| Crystal | Space group | System | Functional | Remark | Energy difference ΔE with respect to the I4mm arrangement having 100% dissimilar-atom pairs [meV/atom] |
|---|---|---|---|---|---|
| CoPtNi$_{2}$Si$_{4}$ | Amm2 | Amm2-type order, 60% pairs of dissimilar atoms | HSE06 | doubtful: it includes the strain energy of another functional's geometry | -0.211 |